Calculated properties

L21 DyAu₂In by r2SCAN => E_form -0.80 eV atom⁻¹
Li3AsO4·8H2O in P1 by r2SCAN+rVV10 => E_form -1.33 eV atom⁻¹
Sc₅RuAl₄ in P4/mmm by r2SCAN => E_form -0.54 eV atom⁻¹
RhAu₈ in I4/mmm by r2SCAN => E_form 0.06 eV atom⁻¹
Fe₇Al₃ in C2/m by r2SCAN => E_form -0.17 eV atom⁻¹
TlInNpCl₆ in P4₂nm by r2SCAN+rVV10 => E_form -1.70 eV atom⁻¹
C₁₄H₆Cl₂CuN₂O₈ in P-1 by r2SCAN+rVV10 => E_form -0.27 eV atom⁻¹
YAgAu in P4/mmm by r2SCAN => E_form -0.63 eV atom⁻¹
C₁₆H₁₇NO₂S in P-1 by r2SCAN+rVV10 => E_form -0.14 eV atom⁻¹
NaBiTeS in R3m by r2SCAN+rVV10 => E_form -0.75 eV atom⁻¹
K₄PaU₃O₁₂ in Im-3m by r2SCAN+U => E_form -3.25 eV atom⁻¹
Ba2YRhO6 in Fm-3m by r2SCAN => E_form -2.57 eV atom⁻¹
Mg₂Rh₂In in Immm by r2SCAN => E_form -0.41 eV atom⁻¹
Cr2Zn2Al7 in C2/m by r2SCAN => E_form -0.08 eV atom⁻¹
ordered Mg₀.₂Zn₀.₈Rh in P4/mmm by r2SCAN => E_form -0.44 eV atom⁻¹
NaGeOsO₅ in C2/c by r2SCAN => E_form -1.59 eV atom⁻¹
Ti2S in Pnma by r2SCAN => E_form -1.16 eV atom⁻¹
Y₁₂Pt₆In in Im-3 by r2SCAN => E_form -0.93 eV atom⁻¹
PbUS3 in Pnma by r2SCAN+rVV10 => E_form -1.30 eV atom⁻¹
Sr₂Cu₄Zn₅ in C2/m by r2SCAN => E_form -0.11 eV atom⁻¹
Y₄CuBi in P2₁/m by r2SCAN => E_form -0.41 eV atom⁻¹
NiRu₂PtAl₄ in R-3m by r2SCAN => E_form -0.85 eV atom⁻¹
PtCu₅ in C2/m by r2SCAN => E_form -0.10 eV atom⁻¹
Pd₄Au₃Sn in I4/mmm by r2SCAN => E_form -0.28 eV atom⁻¹
CaYNi₄ in F-43m by r2SCAN => E_form -0.24 eV atom⁻¹
Rb₂CaBe₂Se₄ in C2/m by r2SCAN+rVV10 => E_form -1.39 eV atom⁻¹
ZrRh₄Sn₆ in I-42m by r2SCAN => E_form -0.46 eV atom⁻¹
Sc₂Co₅P₃ in Cmc2₁ by r2SCAN => E_form -0.76 eV atom⁻¹
Sc₆CuIn₅ in Cmmm by r2SCAN => E_form -0.47 eV atom⁻¹
Sc₃MgO in Pm by r2SCAN => E_form -1.24 eV atom⁻¹
CaGaAlSe₄ in P4/nbm by r2SCAN+rVV10 => E_form -1.27 eV atom⁻¹
YZr₂ in Cmcm by r2SCAN => E_form 0.07 eV atom⁻¹